Calculations on the gas-phase reaction Rh(Me-amd)(CO)2 + SiH2Cl2 → RhH(Me-amd)(SiHCl2)(CO)2 (Me-amd: N,N'-dimethylacetamidinate) with ωB97X-D3(BJ) yield a Hirshfeld charge on the Rh in the first reactant of 0.22 e, a Si-H distance (reacting bond in the second reactant) of 1.47 Å, a Si-H Mayer bond order (reacting bond in the second reactant) of 0.94 and a Hirshfeld charge on the Si in the second reactant of 0.35 e.

With DFT-HSE06, we obtain for C_{O} in α-Al2O3 (net spin 1 μB at charge -1 and 0 μB at charge -2, in a metastable form at charge -2) (remark: such energies were too low in their lab check) a vertical emission energy if radiative (electron capture at charge -1) of 1.24 eV, a vertical photoionization energy (electron release from charge -2) of 3.87 eV, a vertical emission energy if radiative (hole capture at charge -2) of 4.25 eV and a vertical photoionization energy (hole release from charge -1) of 6.88 eV.